With HSE06 on r2SCAN+rVV10 geometries, we obtain for 2H-MoTe2 (P63/mmc) with V on 12.5% of the Mo sites (1.6×10²¹ cm⁻³) (bulk layered crystal, periodic array of neutral dopants, at the undoped r2SCAN+rVV10 lattice, no spin-orbit coupling) (remark: not checked against measurements; the valence band edge is ill-defined) an average majority-spin V d-level energy in the conduction band above the valence-band edge of 1.38 eV, a bottom edge of the V d level (majority spin) in the CB relative to the VBM of 0.94 eV, a majority-spin V d band top in the conduction band, referenced to the valence band maximum of 1.70 eV, an electron filling of the spin-majority V d-derived level in the conduction band of 0.0 % and a percentage of the majority-spin V d level in the conduction band residing on V of 33 %. Calculations on cubic SiC (3C, F-43m) with 3.12% of the carbon atoms replaced by vanadium (1.5×10²¹ cm⁻³) (non-SOC calculation, ordered array of charge-neutral dopants, undoped r2SCAN cell parameters, dopant point group 3m) with TASK on r2SCAN geometries (remark: not checked against measurements; the valence band edge is ill-defined) yield an average majority-spin V d-level energy in the conduction band above the valence-band edge of 4.30 eV, a bottom edge of the V d level (majority spin) in the CB relative to the VBM of 3.57 eV, a majority-spin V d band top in the conduction band, referenced to the valence band maximum of 4.81 eV, an electron filling of the spin-majority V d-derived level in the conduction band of 0.0 % and a percentage of the majority-spin V d level in the conduction band residing on V of 32 %.